First-principles data

## InAu2Sb (Pm), -0.75% uniaxial strain along [010]
r²SCAN+SOC results
near-Fermi-level density of states (DOS, window half-width ≈ 0.2 eV): 0.385 states/eV per atom
average vF: 9.080 10⁵ m/s
E_strain: 0.169 meV/atom
stress along the uniaxial loading direction (positive for tension): -0.354 GPa